## MnRbHP$_3$O$_{10}$ (C2/c)
HSE06 results
calculated energy band gap: 2.6 eV

## Sr$_2$BaAs$_4$ (Fdd2)
r²SCAN+rVV10 results
mean Bader effective charge Q$_B$ of Ba: 1.30 e
mean Bader effective charge Q$_B$ of Sr: 1.42 e
mean Bader effective charge Q$_B$ of As: -1.04 e

## C$_9$H$_4$MnN$_2$O$_4$ (P2$_1$/c)
r²SCAN+rVV10 results
B$_0$: 34 GPa

## Nb5B2Sb (I4/mcm)
r2SCAN results
mean Nb Bader volume: 15.1 Å³
mean B Bader volume: 11.7 Å³
mean Sb Bader volume: 23.5 Å³

## Ga$_4$AuRh (Imma)
r2SCAN results
unscreened intraband plasma energy: 6.36 eV
lowest bare plasma energy over all polarisations: 5.98 eV
first (lowest) plasmon energy: 14.73 eV
negative of the ratio of the real to the imaginary part of the permittivity at 633 nm: 1.1
percentage of solar radiation absorbed by an opaque slab: 28 %
visible light transmittance of a 10 nm film: 39 %

## ZnAu$_4$Mg$_2$Y (R$\bar{3}$m)
r2SCAN results
L* value: 83
a*: 4
b* coordinate in CIELAB colour space: -3
chroma (C*$_{ab}$): 5

## Sn$_5$Ga$_2$La$_5$ (C2/m)
r2SCAN results
ratio of absorption cross-section to particle volume for a small sphere suspended in water at wavelengths of 400 to 700 nm: 15 μm²/μm³
ratio of absorption cross-section to particle volume for a small sphere suspended in water at wavelengths of 700 to 1350 nm: 5.1 μm²/μm³

## Ta3Nb3Ir2 (Pmm2)
r2SCAN results
calculated energy band gap: 0.0 eV

## La5PSe4 (I4/mmm)
r²SCAN+rVV10 results
Drude plasma energy ħΩ_p: 4.49 eV
Fermi velocity v$_F$ (rms): 6.59 ×10⁵ m/s
figure of merit ρ$_{0λ}$: 16.7 ×10⁻¹⁶ Ω m²
lowest free-carrier plasma energy: 3.94 eV
largest principal value of ω$_p$: 4.75 eV
product of bulk resistivity and mean free path (ρ$_{0λ}$) along the optimal axis: 15.0 ×10⁻¹⁶ Ω m²

## Sc$_3$Te$_2$S$_2$ (C2/m)
r2SCAN results
spectral width of the hyperbolic regime: 0.10 eV
mean ε2 over 800–2500 nm (interband only, no Drude term): 5.1

## Zn$_4$PdY (Cmcm)
r2SCAN results
Y 4d partial density of states at the Fermi level per eV per Y atom: 1.16
Pd 4d partial density of states at the Fermi level per eV per Pd atom: 0.14
Zn 3d partial density of states at the Fermi level per eV per Zn atom: 0.009

## La2HgO2S2 (P42/nmc)
r2SCAN results
cell volume per atom: 21 Å³/atom